First-principles data

Calculations on Al41Ga5In2N48 containing oxygen as an impurity with VASP (PBEsol, Makov-Payne) yield a depth of the (+/−) level of -0.480 eV and a vertical ionization energy of the defect of 0.888 eV.

With r2SCAN+rVV10, we obtain for inverse perovskite Ti3InN an atomic volume of 14.6 Å^3/atom.